Simulation summary

## scandium(III) oxide (Sc2O3) (C2/m, No. 12), (100) surface, 22.6 Å film
MACE-MPA-0 (machine-learned potential) results
surface energy per unit area: 1.04 J/m2

## Al2NP (P3m1), Se substituting for P, 1 in 9
PBEsol results
remark: doubtful
substitution energy E_sub: 0.11 eV

## InSc2N3 (Immm, No. 71)
PBEsol results
theoretical bandgap: 1.07 eV

## MoCoSi(110) surface (F-43m, No. 216), 3.9 Å film
r2SCAN results
remark: doubtful
work function φ: 4.61 eV

## rutile vanadium(IV) oxide(001) surface, 4.2 Å film
vdW-DF-cx results
theoretical bandgap: 0.00 eV
experiment: bulk VO2 (phase not stated): optical gap = 0.6 eV (threshold of d-d transitions, semiconducting phase, optical absorption)

## rock-salt tin(II) selenide (Fm-3m, No. 225)
PBE results
remark: doubtful: it includes the strain energy of another functional's geometry
formation energy per atom: -0.44 eV per atom
experiment: SnSe (Pnma): formation enthalpy = -21.5 kcal/mol, or -0.466 eV/atom (298 K)

## Si8Ge3C3Sn2 (P3m1, No. 156)
LDA results
remark: doubtful: it includes the strain energy of another functional's geometry
formation energy per atom: 0.52 eV per atom

## PtCoO2(11-20) surface (R-3m, No. 166), 7.0 Å film
PBEsol results
density of states N(E) averaged over approximately E_F ± 0.2 eV: 0.587 states/eV per atom

## wurtzite ZnS (P63mc), Br substituting for S, under -0.5% of biaxial strain in the (0001) plane, 25% Br
HSE06 results
remark: doubtful
total spin magnetic moment of the cell: 0.125 Bohr magnetons
largest local magnetic moment (spin contribution): 0.032 Bohr magnetons

## ZnCd3P8 (C222)
PBEsol results
mean interatomic distance between zinc and its 4 nearest neighbouring atoms: 2.433 Å

## In4GaPAs4 (I-4m2)
MACE-MPA-0 (machine-learned potential) results
remark: without LO-TO splitting
highest optical phonon frequency at Γ: 305 cm^-1

## In6Te3Se2S, sheet
PBEsol results
remark: doubtful
valence band maximum below the vacuum level: 5.57 eV

## GeBiInTe4 (R3m, No. 160)
rev-vdW-DF2 results
theoretical bandgap: 0.00 eV

## VSiC2(11-20) surface (P3m1, No. 156), 4.7 Å film
LDA results
remark: doubtful: it includes the strain energy of another functional's geometry
surface energy per unit area: 2.65 J/m2

## CoTc3 (Pm-3m, No. 221)
MACE-MPA-0 (machine-learned potential) results
bulk modulus B: 304 GPa

## NaLiTaNbO6 (R3, No. 146)
LDA results
hole effective mass m_h* harmonically averaged over directions: 2.268 m_0